Compound; System; Theory; Remark; Gallium 2p core-level binding energy minus its mean value in the film without defects [eV]
a-InGaZnO4 (cooling rate 270 K/ps); "Ga atom (neighbours O at 1.83, 1.84 and 1.89 Å; H at 1.65 Å; nearest metal Ga at 3.06 Å; 1.65 Å from the defect) at an O vacancy holding two H (charge 0; as two H on metals; the missing O was bonded to 1 In, 1 Ga and 2 Zn; nearest metals Ga at 1.9 Å, Zn at 2.1 Å, Zn at 3.1 Å, In at 3.3 Å and In at 3.4 Å)"; LAK ΔSCF on r2SCAN geometries; "not checked against measurements; a learned potential made the glass; includes a lasting rearrangement of the glass"; -0.03